DFT results

With r2SCAN+rVV10, we obtain for C₁₇H₁₉ClN₂O₃ in C2 an electron m* (∥ c) of 4.4 m0 and a me* (⊥ bc) of 33 m0.
With r2SCAN+rVV10, we obtain for LiCa₂ScTe₄ in P2/m an effective electron mass in the b direction of 0.29 m0, an electron effective mass along [101] of 0.39 m0 and an electron effective mass along [101̄] of 7.7 m0.
With r2SCAN, we obtain for CsTaB₂O₆ in Pmn2₁ an effective electron mass in the b direction of 0.54 m0, an electron m* (∥ c) of 0.89 m0 and an a-axis electron effective mass of 1.3 m0.
With r2SCAN, we obtain for LiCa₃OsO₆ in R3̄c an ab-plane effective electron mass of 3.3 m0 and an electron m* (∥ c) of 3.0 m0.
With r2SCAN+U, we obtain for Fe13Ti7O30 in P1 a me* (2° from [110]) of 4.1 m0 and a me* (7° from [11̄0]) of 11 m0.
With r2SCAN, we obtain for CaScBO₄ in P2₁/m an electron effective mass m* along a direction tilted 4° from the reciprocal axis a* of 5.6 m0 and an electron effective mass perpendicular to that direction of 1.1 m0.
With r2SCAN+rVV10, we obtain for KTl₂TbBr₆ in R3 an ab-plane effective electron mass of 2.5 m0 and an electron m* (∥ c) of 1.1 m0.
Calculations on ordered Na₀.₇₅Li₀.₂₅NO₃ in R32 with r2SCAN yield an ab-plane effective electron mass of 1.5 m0 and an electron m* (∥ c) of 4.7 m0.
Calculations on Rb₂SnAs₂S₆ in P3̄ with r2SCAN+rVV10 yield an ab-plane effective electron mass of 0.33 m0 and an electron m* (∥ c) of 1.8 m0.
With r2SCAN, we obtain for Na₇Ga₂P₅ in P2₁/m an effective electron mass in the b direction of 0.21 m0, an electron effective mass along [101̄] of 0.87 m0 and a me* (3° from [101]) of 2.4 m0.
Calculations on Pb₂VO₂(SeO₃)₂Cl in P2₁ with r2SCAN yield an effective electron mass in the b direction of 0.81 m0 and an a-axis electron effective mass of 13 m0.
Calculations on C24H30S2Se4 in P-1 with r2SCAN+rVV10 yield an electron mass 11° off the c-axis of 19 m0 and an electron effective mass m* along a direction tilted 14° from the reciprocal axis a* of 37 m0.